With r2SCAN, we obtain for half-Heusler ThNiSn (300 K) a median mean free path Λ of thermal energy carriers of 29 nm, a median heat-carrier speed of 2.5 km/s and a median τ of heat-carrying phonons of 12 ps.